## a Si dangling bond (backed by three O) near the interface of SiO2 on the polar faces of 4H-SiC, 4.6 Å into the amorphous SiO2 from interface 1, the Si face, (0001), of 4H-SiC against SiO2, total charge 0, reaction: Si• + HCl → Si-Cl + H
LC-ωPBE results
remark: one path at one site in one model; not checked against measurements
energy of the initial state relative to the neutral dangling bond alone and HCl in the gas: 0.26 eV
energy of the final state relative to the neutral dangling bond alone and HCl in the gas: -0.04 eV
reaction energy from separated reactants to separated products: -0.13 eV

## SiO$_{2}$ layer on Si$_{0.75}$Ge$_{0.25}$(110) strained to match silicon in-plane, Si dangling bond (backed by three Si, a centre of the Pb family) near the interface, 0.9 Å into the Si0.75Ge0.25 from interface 1, total charge 0, reaction: Si• + HCl → Si-Cl + H
LC-ωPBE results
remark: one path at one site in one model; the released atom ends up bonded, not free; not checked against measurements
energy of the initial state relative to the neutral dangling bond alone and HCl in the gas: 1.13 eV
energy of the transition state relative to the neutral dangling bond alone and HCl in the gas: 1.51 eV
reaction energy from separated reactants to separated products: 0.68 eV

## O3≡Ge• dangling bond near the GeO$_{2}$/Ge(001) interface, 3.7 Å into the amorphous GeO2 from interface 2, total charge 0, reaction: Ge• + HCl → Ge-Cl + H
LC-ωPBE results
remark: one path at one site in one model; the released atom ends up bonded, not free; an end point may not be fully relaxed; the path dips below its start; not checked against measurements
energy of the initial state relative to the neutral dangling bond alone and HCl in the gas: -0.03 eV

## O₂Si≡Si• centre near the SiO$_{2}$/Si(110) interface, 1.4 Å into the amorphous SiO2 from interface 1, total charge 0, reaction: Si• + HCl → Si-Cl + H
r²SCAN results
remark: one path at one site in one model; not checked against measurements
energy of the initial state relative to the neutral dangling bond alone and HCl in the gas: 0.39 eV
energy of the transition state relative to the neutral dangling bond alone and HCl in the gas: 0.99 eV
energy of the final state relative to the neutral dangling bond alone and HCl in the gas: 0.36 eV
reaction energy from separated reactants to separated products: 0.39 eV

## N3≡Ga• dangling bond near the SiO$_{2}$/Al$_{0.25}$Ga$_{0.75}$N polar-face interfaces, 0.6 Å into the Al0.25Ga0.75N from interface 1, the metal face, (0001), of Al0.25Ga0.75N against SiO2, total charge 0, reaction: Ga• + HCl → Ga-Cl + H
HSE06 results
remark: one path at one site in one model; the released atom ends up bonded, not free; an end point may not be fully relaxed; may include a change elsewhere in the stack; the path dips below its start; not checked against measurements
energy of the initial state relative to the neutral dangling bond alone and HCl in the gas: 0.63 eV

## dangling bond on an As atom back-bonded to one As, one Ga and one In, near the interface between Al$_{2}$O$_{3}$ and In$_{0.5}$Ga$_{0.5}$As(001) terminated by As, 1.4 Å into the In0.5Ga0.5As from interface 2, the lower As-terminated (001) face of In0.5Ga0.5As against Al2O3, total charge 0, reaction: among the atoms of As• + HCl, a step that breaks As-H and forms As-H
LC-ωPBE results
remark: one path at one site in one model; the dangling bond's spin starts on another atom; not checked against measurements
energy of the initial state relative to the neutral dangling bond alone and HCl in the gas: -1.05 eV
energy of the final state relative to the neutral dangling bond alone and HCl in the gas: -1.06 eV
reaction energy from separated reactants to separated products: 1.94 eV

## a Si dangling bond (backed by two N and one O) near the interface of Si2N2O on Si(001), 3.5 Å into the amorphous Si2N2O from interface 1, total charge 0, reaction: Si• + HCl → Si-Cl + H
r2SCAN+rVV10 results
remark: one path at one site in one model; an end point may not be fully relaxed; the path dips below its start; not checked against measurements
energy of the initial state relative to the neutral dangling bond alone and HCl in the gas: 0.67 eV